Calculated properties

rev-vdW-DF2 predicts that the reaction Me-amd* → CH3CNCH3* + CH3N* on Al/Sc-terminated Al3Sc(111) (Me-amd: N,N'-dimethylacetamidinate) (remark: not checked against measurements) has a reaction energy for separately adsorbed reactants and products of -0.94 eV. rev-vdW-DF2 gives the conversion of MoNF* and H* to MoN* and HF* on the mixed Mo–N termination of β-Mo₂N(001) (remark: the saddle is only one stage's, and another may be higher; DFT didn't follow the whole path) a Mo-F bond length in the transition state (breaking bond) of 3.12 Å, a r(F···H) of the newly forming bond in the transition structure of 0.98 Å, a magnitude of the imaginary frequency at the transition state in the rigid-slab approximation of 96 1/cm, a net Bader charge of the adsorbate at the transition state of -0.68 e and a ZPVE correction to the forward barrier height of 0.07 eV. PBE0-D3(BJ)//ωB97X-D3(BJ) gives the gas-phase ligand exchange Ga(CH3)3 + BCl3 → Ga(CH3)2Cl + BCl2CH3 (remark: not checked against measurements) an enthalpy barrier at 298 K with respect to the free reactants on the singlet potential energy surface of 16.0 kJ/mol. ωB97M-V/C-PCM//B3LYP-D4 predicts that the hydrolytic scission of the Si–N linkage of Si(NH₂)₂F-NHSiH₃, a molecular model of silicon nitride, facilitated by F⁻ in aqueous medium (3 added explicit waters, c(etchant) = 1 mol/L, along the associative path) (remark: this method missed its lab check; probably overstates the barrier, as another protonated group would leave first; ωB97M-V's Si-N barriers are far below those from measured etch rates) has a Gibbs energy of activation at 25 °C taken as the largest increase from the reactants or any preceding minimum of 73.3 kJ/mol and a log₁₀(k_TST/s⁻¹) per bond (25 °C, [etchant] = 1 M) of -0.1. r2SCAN + a Boltzmann size-effect model gives alpha-ThSi2-type LaSi2 [I41/amd] ((001) top surface, current along [100], single crystal with fully diffuse surfaces) (remark: not checked against measurements; its bulk resistivity comes from a calculation that missed its lab check) a ρ(295 K) of a square wire, w = h = 5 nm of 45.2 μΩ-cm, a ρ(295 K) of a square wire, w = h = 10 nm of 33.8 μΩ-cm and a ρ(295 K) of a square wire, w = h = 20 nm of 27.8 μΩ-cm. DD-PBE0 gives a peroxide O-O dimer (self-trapped holes, defect charge +2) in amorphous Ga-Zn-O (5:1 Ga:Zn) (on atoms within a few angstroms of one oxygen site at the valence band top, originally bonded to gallium at 1.81 Å and zinc at 1.88 and 1.96 Å) (remark: a learned potential made the glass; not checked against measurements, and a related check on crystals missed; one site in one model) a (2+/0) charge transition level below the CBM of 3.32 eV and a (2+/0) charge transition level above the VBM of 1.36 eV. r2SCAN+rVV10 gives rutile TiO2 with 1 Te for Ti in 16 formula units (stress-free, space group Fmm2, the ideal rutile cell's axes a ≤ b) (remark: this method missed its lab check; functionals disagree on how polar it is; the cell is polar, so this may be a frozen ferroelectric's response; its symmetry isn't settled; undoped rutile TiO2 comes out much too soft) a frequency of the a-polarised soft phonon of 0 1/cm, a soft phonon frequency for polarization along b of 0 1/cm, a soft-mode frequency (E ∥ c) of 31 1/cm, a fraction of the a-axis ionic permittivity due to the soft mode of 0.79, a soft-mode fraction of the ionic dielectric tensor component ε_ion,bb of 0.79 and a proportion of the ionic dielectric response along c arising from the soft phonon of 0.78. r²SCAN predicts that the extrinsic-type stacking fault on the (111) plane of cubic ZnTe [F4̄3m] (with a periodicity of 57 Å) (remark: not checked against measurements; a shift away from the gap comes only from the repetition) has a calculated bandgap narrowing of 0.000 eV, a VBM shift relative to the perfect crystal of 0.008 eV and an E_CBM − E_CBM(perfect crystal) of 0.008 eV. RPBE//r2SCAN+rVV10 predicts that the reaction APTES → C9H22NO3Si* + H* (by C-H scission; APTES = (3-aminopropyl)triethoxysilane) on clean Ru(0001) surface (1.01 nm² supercell) (remark: not checked against measurements) has a reaction energy with the products still adsorbed and the surface annealed, referenced to the separated reactants of 0.43 eV. r2SCAN+rVV10 predicts that adsorbed HfBr₄ on a bare α-MoO₃ (010) surface (0.77 intact molecules per nm²) has a shortest Hf(adsorbate)-O(surface) bond length of 2.35 Å and a largest change in d(Br–Hf) from the free to the adsorbed molecule of 0.034 Å. r2SCAN+rVV10 on rescaled rev-vdW-DF2 geometries gives the Zn_Si defect at a site 2.1 Å beneath the Ru/Si-terminated (110) surface of CsCl-structured RuSi (remark: the same calculation in rev-vdW-DF2 missed its lab check on pure metals) a Zn-for-Si substitution energy vs. solid zinc and silicon of 0.98 eV and an E_seg (vs. equivalent site 4.2 Å deep, negative when this site is preferred) of 0.30 eV. HSE06 predicts that the B–H complex (B_C–Hᵢ) in 4H-SiC [P6₃mc] (4H polytype, charge -1, spin 1/2, on the quasi-cubic site of C, about Cs symmetry, nucleus: C with 4 Si at 1.87 to 1.89 Å, 3.44 Å from the atom with the most spin) (remark: this charge is never the stable one) has an isotropic ¹³C hyperfine coupling constant of 33.7 MHz, a b(¹³C) (where A∥ = a + 2b) of 2.24 MHz, a spin density integrated over the atom's Voronoi cell of 0.025 electrons, a site-projected net spin of s character (PAW sphere) of 0.005 electrons and an integrated p spin density inside the atomic PAW sphere of 0.012 electrons. HSE06 predicts that Ge on the Si site (Ge_Si) in α-quartz SiO₂ (net magnetization 0 μB (q = 0), 1 μB (q = -1)) (remark: the same atoms are lower as another defect; one vibration describes it poorly; such values missed their lab check) has a S (q = 0, from the q = -1 geometry) of 89, a ħΩ (charge 0, 0/-1 configuration coordinate) of 28 meV, a ħΩ (charge -1, 0/-1 configuration coordinate) of 32 meV and a luminescence band width at 0 K for capture of a hole by the defect with charge -1 of 0.73 eV. transition-state theory on optB88-vdW//r2SCAN+rVV10 predicts that butyl(dimethylamino)dimethylsilane adsorbed on clean (100) surface of TiN (1.16 nm² surface unit cell, gas-phase pressure of 10 Pa) (remark: not checked against measurements; crowded by its periodic images) has a log10(θ) at adsorption-desorption equilibrium for the intact molecule, 250 °C, reactions ignored of -2.5. PBEsol (partly with r2SCAN force constants) + T-matrix and Boltzmann transport gives Pt on the Ga site (Pt_Ga) in β-Ga₂O₃ (q = +1 defects on Ga(oct) sites at 1E20/cm³, excl. free-carrier scattering) (remark: the same calculation in r2SCAN missed its lab check on dopants that give free carriers; the defect's scattering is probably a little low) a mean defect scattering rate of 1.5 THz phonons of 2.5 ns⁻¹, a mean defect scattering rate of 2 THz phonons of 9.1 ns⁻¹, a mean defect scattering rate of 3 THz phonons of 26 ns⁻¹, a mean defect scattering rate of 4 THz phonons of 36 ns⁻¹ and a mean defect scattering rate of 6 THz phonons of 44 ns⁻¹. r2SCAN+rVV10 gives SiBr₄ on the bare p(2×2)-reconstructed Si(100) surface with buckled dimers (0.85 intact molecules per nm²) (remark: at best metastable, as a reacted form is lower in r2SCAN+rVV10) a deformation energy of the surface of 0.03 eV, a molecular deformation energy on adsorption of 0.02 eV, an E_int between the deformed adsorbate and surface of -0.59 eV, a nonlocal vdW term of the adsorption energy of -0.36 eV, a change in zero-point energy upon adsorption of 0.01 eV and an ω_max of the adsorbate (harmonic) of 494 1/cm. scalar-relativistic r2SCAN predicts that a pair of neutral Ag and Sn atoms in vacuum (in the lowest electronic state located) has an ε_HOMO(R = 0.8 Å) of -5.38 eV, an ε_HOMO(R = 0.9 Å) of -6.62 eV, an ε_HOMO(R = 1 Å) of -6.32 eV, an ε_HOMO(R = 1.1 Å) of -5.23 eV, an ε_HOMO(R = 1.2 Å) of -4.82 eV and an ε_HOMO(R = 1.3 Å) of -5.26 eV. r2SCAN on r2SCAN+rVV10 geometries gives the reaction Sn-O + HF → Sn-F + H-O of one molecule with one Sn-O bond in amorphous SnO₂ network (one site chosen for a low-lying TS, d(Sn–O) = 1.93 Å, ∠Sn–O–Sn = 141°, 5 O on the attacked Sn, 2 Sn on the leaving O) (remark: the same calculation in r2SCAN+rVV10 missed its lab check on reaction energies; a learned potential made the glass; other bonds change too; the search is unsure in glasses with a metal; the molecule falls apart with no barrier; the attacked bond doesn't fully break) a reaction energy relative to the gas-phase molecule and the pristine glass (negative = exothermic) of -1.46 eV. HSE06-D3(BJ)//r2SCAN+rVV10 predicts that the etch step (*Ge)2(*GeH)SiF + HF(g) + H2O(g) → (*Ge)2SiF2 + *GeH2 + H2O(g) (HF breaking the Si-Ge dimer bond, with H2O as the proton's relay) on Si0.5Ge0.5(100)-(2×1), with one H on each dimer atom (at a site where one Si atom starts bonded to F at 1.61, Ge at 2.38, Ge at 2.39, Ge at 2.45 Å, 1.22 nm² cell) (remark: r2SCAN+rVV10 missed its lab check on barriers; a higher saddle may lie on the way; a lower path may exist; one random arrangement of the alloy; the saddle covers only a later part of the step; the saddle covers only part of the step) has an Ea,rev (from the adsorbed products) of 1.63 eV. B3LYP-D4/C-PCM with 12 explicit outer waters predicts that [Ir(OH)₅(H₂O)]⁻ in aqueous solution (doublet state, octahedral geometry) has a mean Ir–O(hydroxo) distance of 2.002 Å, a mean iridium–oxygen distance for inner-sphere water ligands of 2.109 Å, a mean number of hydrogen bonds accepted from the solute by outer-shell water molecules of 6.3 and an avg. no. of H-bonds accepted from outer H₂O of 8.3. HSE06 gives wurtzite AlN with Mg on 12.5% of the cation sites and Hf on 12.5% of the cation sites, with the dopants filling adjacent basal planes in turn (stress-free, Al36Mg6Hf6N48 cell) (remark: the same calculation in r2SCAN+rVV10 missed its lab check) an ε∞ (E ⊥ c) of 4.55 and an electronic dielectric constant along [0001] of 4.62. r²SCAN predicts that the C11b-MoSi₂(110)/C (11.3 nm⁻²)/C11b-MoSi₂(110) stack (bottom-to-top order, close-packed directions parallel) (remark: an idealized interface; a lower structure may exist) has an areal Bader charge density of the C of -13.2 e/nm². r2SCAN+rVV10 gives a self-supporting (011)-cut sheet of orthorhombic HfO₂ (polar space group Pmn2_1, No. 31) made up of 8 layers of cations (indices referred to a 3.4 × 5.1 × 3.8 Å cell, clean surfaces, faces labeled by the as-cut polarization) (remark: not checked against measurements; the film left that phase as it relaxed, and what it became depends on the search; the phase may yet survive in DFT; a lower form may have been missed) a mean QTAIM charge of the cations in cation plane 7 from the surface at the positive end of the polarization of 2.66 e and a mean QTAIM charge of the cations in cation plane 8 from the surface at the positive end of the polarization of 2.63 e. HSE06 gives In on the Sb site (In_Sb) in orthorhombic Sb₂Se₃ (at the 4c position, 5 × Se at ⟨d⟩ = 2.84 Å) (remark: a further charge may be stable; a charge may not be stable; a lower state may be missing) a q_min (lowest stable charge state) of -2 e.